We ran r²SCAN on Rb2MgGeTe4 in I-42m (+1.6% biaxial strain in the (100) plane, other dimensions held) and found that its lowest optical-branch frequency at the BZ center (negative for an imaginary mode) is 45.29 1/cm.